tetragonal SrGa<sub>2</sub>I<sub>4</sub> (I4/mmm, no. 139), start: r²SCAN by G0W0 from r2SCAN → lowest direct E<sub>g</sub>^QP (G0W0 from r2SCAN) 2.62 eV, minimum direct gap minus fundamental gap from G0W0 on top of r2SCAN 0.00 eV
rhombohedral ordered Cd<sub>0.5</sub>Zn<sub>0.5</sub>Se (R3m, no. 160) by r2SCAN+rVV10 → V/N 25.3 Å³/atom
NaGeClF2 (P21/m) by HSE06 hybrid DFT → theoretical smallest direct band-gap energy E<sub>g</sub>,dir 4.28 eV
monoclinic KSeO<sub>2</sub>Cl (P2<sub>1</sub>/m, no. 11) by r2SCAN+rVV10 → net magnetization 0.00 μB/atom